DFT results

compound  space group  method  remark  conduction-band effective mass [m₀]
CdPb<sub>2</sub>S<sub>2</sub>Se  Cm, no. 8  DFT (LDA)  -  0.24
AlRhZrCa  F-43m, no. 216  WC  -  1.45
V<sub>2</sub>Hg<sub>2</sub>O<sub>7</sub>  C2/m, no. 12  DFT-PBEsol  -  1.15
CaLi<sub>2</sub>Se<sub>2</sub>  P-3m1, no. 164  r2SCAN+rVV10  -  0.62
ZnSiSb<sub>2</sub>  I-42d, no. 122  DFT-r2SCAN  -  0.16
MgBa<sub>3</sub>O<sub>4</sub>  Pm-3m, no. 221  DFT-HSE06  -  0.30
CoCuS<sub>2</sub>  P2<sub>1</sub>/m, no. 11  r2SCAN+rVV10  doubtful  0.49
ZrSrSeO<sub>6</sub>  P312, no. 149  DFT-r2SCAN  -  0.60
HfNF  R-3m, no. 166  optB88-vdW  -  0.99
Sr<sub>3</sub>BaI<sub>4</sub>Br<sub>4</sub>  Pm, no. 6  rev-vdW-DF2  -  0.49
Al<sub>4</sub>GaInTe<sub>6</sub>  Cm, no. 8  r2SCAN+D4  -  0.40
CaS<sub>2</sub>  Immm, no. 71  DFT-r2SCAN  -  0.34
AlBAs<sub>2</sub>  P-4m2, no. 115  DFT-PBEsol  doubtful  0.41
Na<sub>6</sub>S<sub>2</sub>Se  I4/mmm, no. 139  DFT-r2SCAN  -  0.29
Al<sub>8</sub>P<sub>7</sub>As  P3m1, no. 156  DFT-r2SCAN  -  0.34
InB<sub>2</sub>AlN<sub>4</sub>  I-4, no. 82  DFT-PBEsol  -  0.71
Al<sub>2</sub>Cl<sub>2</sub>I<sub>3</sub>Br  P1, no. 1  rVV10  -  0.84
Zn<sub>4</sub>TeSe<sub>3</sub>  Cm, no. 8  DFT-PBEsol  -  0.15
ZrMg<sub>2</sub>S<sub>4</sub>  C2/m, no. 12  DFT-PBEsol  doubtful  0.68
MgCa<sub>3</sub>Te<sub>4</sub>  Pm-3m, no. 221  TM  -  0.15
Pt<sub>2</sub>HfS<sub>2</sub>Se<sub>4</sub>  Cm, no. 8  rVV10  -  0.35
AlGaAsSb  P3m1, no. 156  DFT-PBEsol  doubtful: the gap is so narrow that the bands may be inverted  0.11
CuCsTe  P6<sub>3</sub>/mmc, no. 194  DFT-PBEsol  doubtful  0.41
Ag<sub>3</sub>Cs<sub>3</sub>As<sub>2</sub>  R-3m, no. 166  DFT-PBEsol  -  0.39
Tl<sub>2</sub>HSCl  P4mm, no. 99  DFT-HSE06  -  0.35
SnIn<sub>2</sub>ZnN<sub>4</sub>  I-4, no. 82  HISS  -  0.14
Sr<sub>3</sub>Se<sub>2</sub>Te  P-3m1, no. 164  DFT-PBEsol  -  0.36
Zn<sub>3</sub>NF<sub>3</sub>  Pm-3m, no. 221  DFT-PBEsol  -  0.26
Pb2SnZnS4  Pm  MS2  -  0.52
Mn<sub>3</sub>BeTe<sub>4</sub>  Cm, no. 8  DFT-PBEsol  -  2.05
Fr4ZnAs2  R-3m  SCAN  -  0.22
AlIn<sub>4</sub>As<sub>5</sub>  R3m, no. 160  r2SCAN+rVV10+SOC  -  0.03